Calculated properties

- Hf2AsP (R3m): GGA-PBEsol lattice constant a 3.644 Å, lattice constant c 19.09 Å, density 10.50 g/cm³, mean distance to the nearest neighbour 2.588 Å
- tetragonal ZrGaSe (P4/nmm, #129): r²SCAN lattice constant a 3.684 Å, lattice constant c 8.573 Å, density 6.848 g/cm³, mean distance to the nearest neighbour 2.711 Å
- rhombohedral NaAsSe₂ (R3̄m, #166): HSE lattice constant a 3.892 Å, lattice constant c 20.91 Å, density 4.647 g/cm³, mean distance to the nearest neighbour 2.774 Å
- monoclinic ordered Sn₀.₂₅Si₀.₇₅ (Cm, #8), +1.5% biaxial strain in the (001) plane: HSE lattice constant a 13.56 Å, lattice constant b 4.096 Å, lattice constant c 6.962 Å, density 3.543 g/cm³, mean distance to the nearest neighbour 2.426 Å, shortest distance from Sn to its first shell of neighbours 2.570 Å
- orthorhombic Nb₂PtAl₃ (Cmmm, #65), -1% biaxial strain in the (001) plane: r²SCAN lattice constant a 3.599 Å, lattice constant b 12.14 Å, lattice constant c 4.319 Å, density 8.126 g/cm³, mean distance to the nearest neighbour 2.683 Å, shortest distance from Pt to its first shell of neighbours 2.663 Å
- monoclinic Ga₃AlPN₃ (Pm, #6): r²SCAN lattice constant a 5.426 Å, lattice constant b 3.321 Å, lattice constant c 5.804 Å, density 4.908 g/cm³, mean distance to the nearest neighbour 1.993 Å, β of the conventional cell 90.39 °
- orthorhombic TaMo₅ (Cmmm, #65): r²SCAN lattice constant a 4.484 Å, lattice constant b 9.521 Å, lattice constant c 4.489 Å, density 11.45 g/cm³, mean distance to the nearest neighbour 2.735 Å, shortest distance from Mo to its first shell of neighbours 2.721 Å
- tetragonal Ti₂Si (P4/nmm, #129): r²SCAN lattice constant a 3.649 Å, lattice constant c 7.058 Å, density 4.376 g/cm³, mean distance to the nearest neighbour 2.596 Å
- orthorhombic Cs₂GeP₂ (Ibam, #72), -3.6% biaxial strain in the (100) plane: HSE lattice constant a 7.838 Å, lattice constant b 13.83 Å, lattice constant c 6.171 Å, density 3.976 g/cm³, mean distance to the nearest neighbour 2.791 Å, shortest distance from Ge to its first shell of neighbours 2.339 Å
- trigonal MgHg₅S₂Te₄ (P3m1, #156): r²SCAN lattice constant a 4.488 Å, lattice constant c 21.95 Å, density 6.949 g/cm³, mean distance to the nearest neighbour 2.709 Å
- α-Sr₂VO₄ (I4/mmm, #139), +2% biaxial strain in the (001) plane: r²SCAN lattice constant a 3.869 Å, lattice constant c 12.49 Å, density 5.154 g/cm³, mean distance to the nearest neighbour 2.098 Å, shortest distance from Sr to its first shell of neighbours 2.477 Å, longest distance from Sr to its first shell of neighbours 2.740 Å; vs experimental value: unstrained Sr2VO4 (tetragonal, I4/mmm): a = 3.834, c = 12.57 Å (polycrystal, powder X-ray diffraction)
- tetragonal ordered In₀.₅Al₀.₅P (P4̄m2, #115): r²SCAN lattice constant a 4.013 Å, lattice constant c 5.690 Å, density 3.692 g/cm³, mean distance to the nearest neighbour 2.425 Å, shortest distance from Al to its first shell of neighbours 2.388 Å, longest distance from Al to its first shell of neighbours 2.388 Å